Calculated properties

Q: What does a mean-field microkinetic model on RPBE//rev-vdW-DF2 (worse than guessing on published processes) give for MoOCl4/SiH4 thermal ALD of MoSi2 on Mo/Si-terminated tetragonal MoSi2(110) (doses: 10 Pa for 2 s then 100 Pa for 10 s, with 5 s purges) (remark: this model missed its lab check; some by-products' volatility is assumed; no growth of MoSi2; that may be false, as this functional puts deposition too far uphill; the amount may depend on the film's assumed reach)?
A: The net GPC (Mo, 200 °C) is 0.00 atoms/nm² and the net GPC (Si, 200 °C) is 0.00 atoms/nm².